First-principles data

* Cu2O(100) with 5.6 bridging OH per nm² (a model of copper's native oxide) versus amorphous SiO2 with 4.1 OH per nm², initial uptake of bis(cyclopentadienyl)cobalt with no inhibitor, precursor at 10 Pa: transition-state theory on rev-vdW-DF2//r2SCAN+rVV10 (no better than guessing on published processes) (remark: this method missed its lab check on sticking probabilities; first steps on ideal surfaces, not a film's selectivity; one patch of a glass that a learned potential made; the slab has a lower form; this approach missed its lab check on selectivity) log10 of the uptake rate on oxidised Cu over that on SiO2 (150 °C) -1.0, log10 of the uptake rate on oxidised Cu over that on SiO2 (250 °C) -2.7, log10 of the uptake rate on oxidised Cu over that on SiO2 (350 °C) -3.2